[M06-2X] CdI2-type silicon disulfide: theoretical band gap = 4.44 eV
[HSE12s] Bi2Zn2Cd in P-3m1: theoretical band gap = 0.00 eV
[hybrid DFT (HSE06)] Ga4Al2PSb5 in P3m1, +1.5% uniaxial strain along [1-100]: theoretical band gap = 0.34 eV
[DFT-LDA] orthorhombic nickel monosilicide in Pnma, shear strain of +6.75% between the [001] and [010] directions: theoretical band gap = 0.00 eV; vs lab value: unstrained NiSi (Pnma): band gap = 0 eV (metallic, no gap)
[LDA (VWN)] Sc2H2ClBr3 in P3m1: theoretical band gap = 2.55 eV
[DFT (PBEsol)] BaLaNiSbO6 in Cm, at 2 GPa: theoretical band gap = 0.56 eV
[DFT (PBEsol)] Al6Rh2IrCo2Ru in Pmm2, Pmm2 ordering, 17% unlike pairs: theoretical band gap = 0.00 eV
[DFT-LDA] In3P2Sb in I4/mmm, at 2 gigapascals: theoretical band gap = 0.00 eV